Mg4GeSiO8 (P3m1), +2.25% biaxial strain in the (10-10) plane, other dimensions held by rigid-ion Morse (force field) → total energy per atom referenced to zero strain 9.467 meV atom⁻¹, avg. in-plane stress (+ = tension) 5.705 GPa
tetragonal PbZnSc₂ (P4/mmm, #123), +1.5% uniaxial deformation along [100] by PET-OMat-S (machine-learned potential) → total energy per atom referenced to zero strain 0.265 meV atom⁻¹, uniaxial stress (tension positive) 0.233 GPa
Al4PAs3 (R3m), -3% biaxial strain in the (0001) plane by LDA → total energy per atom referenced to zero strain 21.82 meV atom⁻¹, avg. in-plane stress (+ = tension) -5.634 GPa
ordered HfS₀.₅SeTe₀.₅, freestanding sheet, -0.8% in-plane biaxial strain by PBEsol → total energy per atom referenced to zero strain 1.333 meV atom⁻¹, average in-plane stress σ2D (+ tensile, − compressive) -0.598 N/m
monoclinic Sc₂YN₃ (C2/m, #12), (001) biaxial strain, ε∥ = +1.5%, ε⊥ = 0 by PBE → total energy per atom referenced to zero strain 7.801 meV atom⁻¹, avg. in-plane stress (+ = tension) 6.411 GPa
CoZnO2 (Cm), -3% biaxial strain in the (001) plane, other dimensions held by rigid-ion Morse (force field) → total energy per atom referenced to zero strain 20.72 meV atom⁻¹, avg. in-plane stress (+ = tension) -10.04 GPa
trigonal ordered HfS₀.₂₅Se₁.₇₅ (P3m1, #156), (0001) biaxial strain, ε∥ = +2%, ε⊥ = 0 by rev-vdW-DF2 → total energy per atom referenced to zero strain 8.242 meV atom⁻¹, avg. in-plane stress (+ = tension) 2.644 GPa
cristobalite-type BPO₄ (I4̄, #82), +0.5% uniaxial deformation along [100] by r2SCAN → total energy per atom referenced to zero strain -0.035 meV atom⁻¹, uniaxial stress (tension positive) 0.618 GPa
orthorhombic ordered Zn₀.₅Hg₀.₅S₀.₅Se₀.₅ (Pmm2, #25), -3% (001) biaxial strain by Stillinger-Weber (force field) → total energy per atom referenced to zero strain 10.63 meV atom⁻¹, avg. in-plane stress (+ = tension) -2.319 GPa
monoclinic Ge₂SiN₄ (Cc, #9), (001) biaxial strain, ε∥ = -1.5%, ε⊥ = 0 by PET-OMat-S (machine-learned potential) → total energy per atom referenced to zero strain 7.978 meV atom⁻¹, avg. in-plane stress (+ = tension) -8.005 GPa
monoclinic ScYSi₂O₇ (C2, #5), +1.2% (001) biaxial strain by PBEsol → total energy per atom referenced to zero strain 2.389 meV atom⁻¹, avg. in-plane stress (+ = tension) 2.596 GPa
rhombohedral Fe₂O₃ (R3̄c, #167), +1.5% uniaxial deformation along [11̄00] by CHGNet 0.3.0 (machine-learned potential) → total energy per atom referenced to zero strain 1.012 meV atom⁻¹, uniaxial stress (tension positive) 2.022 GPa
SnSiO4 (Cmmm), -1.5% biaxial strain in the (010) plane by rigid-ion Morse (force field) → total energy per atom referenced to zero strain 10.20 meV atom⁻¹, avg. in-plane stress (+ = tension) -11.15 GPa
rutile VO2 (P42/mnm), +1.2% biaxial strain in the (001) plane by MACE-MPA-0 (machine-learned potential) → total energy per atom referenced to zero strain 2.235 meV atom⁻¹, avg. in-plane stress (+ = tension) 2.466 GPa
rhombohedral Ba₂PCl (R3̄m, #166), uniaxial ε_[112̄0] = +1.6%, ε⊥ = 0 by PET-OMat-S (machine-learned potential) → total energy per atom referenced to zero strain 1.495 meV atom⁻¹, uniaxial stress (tension positive) 0.813 GPa
Cs4As3Cl3 (Cm), -2% biaxial strain in the (001) plane by PBEsol → total energy per atom referenced to zero strain 1.621 meV atom⁻¹, avg. in-plane stress (+ = tension) -0.303 GPa
monoclinic GaCuSSe (Cc, #9), +0.75% (001) biaxial strain by PBE → total energy per atom referenced to zero strain 0.613 meV atom⁻¹, avg. in-plane stress (+ = tension) 0.626 GPa
orthorhombic Ti₂N₂O (Cmc2₁, #36), +1.5% uniaxial deformation along [100] by LDA → total energy per atom referenced to zero strain 1.216 meV atom⁻¹, uniaxial stress (tension positive) 1.667 GPa
orthorhombic ordered Si₀.₅Ge₀.₅ (Pmna, #53), -3% (001) biaxial strain by GFN1-xTB (tight binding) → total energy per atom referenced to zero strain 16.98 meV atom⁻¹, avg. in-plane stress (+ = tension) -4.051 GPa
SnCaO₂, freestanding sheet, -0.8% in-plane biaxial strain by PET-OMat-S+D3(BJ) (machine-learned potential) → total energy per atom referenced to zero strain 0.818 meV atom⁻¹, average in-plane stress σ2D (+ tensile, − compressive) -0.425 N/m
cubic Ti₄C₃N (Pm3̄m, #221), +1.6% (001) biaxial strain by PET-MAD-S 1.6 (machine-learned potential) → total energy per atom referenced to zero strain 8.770 meV atom⁻¹, avg. in-plane stress (+ = tension) 8.468 GPa
MoReS4, sheet, +3% biaxial strain in its plane by PET-OMAD-S (machine-learned potential) → total energy per atom referenced to zero strain 19.02 meV atom⁻¹, average in-plane stress σ2D (+ tensile, − compressive) 3.475 N/m
hexagonal ordered Ge₀.₂₅Si₀.₇₅ (P6̄m2, #187), +1.5% (112̄0) biaxial strain by optB88-vdW → total energy per atom referenced to zero strain 5.503 meV atom⁻¹, avg. in-plane stress (+ = tension) 2.756 GPa
Ti2Mo2C3Si (P63/mmc), -1.6% biaxial strain in the (0001) plane by SevenNet-0 (machine-learned potential) → total energy per atom referenced to zero strain 4.255 meV atom⁻¹, avg. in-plane stress (+ = tension) -3.587 GPa
WS₂, freestanding sheet, +3% in-plane biaxial strain by revPBE → total energy per atom referenced to zero strain 26.88 meV atom⁻¹, average in-plane stress σ2D (+ tensile, − compressive) 4.566 N/m
trigonal ordered CdS₀.₅Te₀.₅ (P3m1, #156), +1% (0001) biaxial strain by r2SCAN → total energy per atom referenced to zero strain 1.483 meV atom⁻¹, avg. in-plane stress (+ = tension) 0.777 GPa
Zn2SnSiO6 (R3), +2.4% biaxial strain in the (0001) plane, other dimensions held by MACE-MPA-0 (machine-learned potential) → total energy per atom referenced to zero strain 13.94 meV atom⁻¹, avg. in-plane stress (+ = tension) 8.308 GPa
AlGa3P4 (P-43m), -1.2% biaxial strain in the (001) plane by GFN1-xTB (tight binding) → total energy per atom referenced to zero strain 2.158 meV atom⁻¹, avg. in-plane stress (+ = tension) -1.324 GPa
Ge3Si5 (Cm), +3% biaxial strain in the (100) plane by r2SCAN → total energy per atom referenced to zero strain 21.03 meV atom⁻¹, avg. in-plane stress (+ = tension) 5.024 GPa
SnSi5Ge6 (Pm), +1.6% uniaxial strain along [100] by PBE → total energy per atom referenced to zero strain 2.140 meV atom⁻¹, uniaxial stress (tension positive) 1.938 GPa
Ti₂La₂O₇ pyrochlore, -3% uniaxial deformation along [110] by PET-OMAD-S (machine-learned potential) → total energy per atom referenced to zero strain 7.105 meV atom⁻¹, uniaxial stress (tension positive) -5.937 GPa
tetragonal ordered Ge₀.₅Si₀.₅O₂ (I4̄, #82), +1.5% (001) biaxial strain by PBE → total energy per atom referenced to zero strain 0.572 meV atom⁻¹, avg. in-plane stress (+ = tension) 0.620 GPa